{"compound": "InVO8Se2", "space_group": "Pm, monoclinic", "method": "r²SCAN", "powder d_eff [pm/V]": 8.33, "max. d_SHG (all polarizations parallel) [pm/V]": 13.0, "Miller δ [pm/V]": 0.286}
{"compound": "ScCuAs2O7", "space_group": "C2, monoclinic", "method": "r²SCAN", "powder d_eff [pm/V]": 18.9, "max. d_SHG (all polarizations parallel) [pm/V]": 34.1, "Miller δ [pm/V]": 0.573}
{"compound": "Bi3InS6", "space_group": "Cmc21", "method": "r²SCAN", "powder d_eff [pm/V]": 23.9, "max. d_SHG (all polarizations parallel) [pm/V]": 51.2, "Miller δ [pm/V]": 0.022}
{"compound": "AsPS3", "space_group": "Ima2", "method": "r²SCAN", "powder d_eff [pm/V]": 12.0, "max. d_SHG (all polarizations parallel) [pm/V]": 29.3, "Miller δ [pm/V]": 0.199}